First-principles data

| compound | space group | method | electron effective mass m* [m0] |
|---|---|---|---|
| Mg2Zn4S3Te3 | P3m1, #156 | DFT (PBEsol) | 0.15 |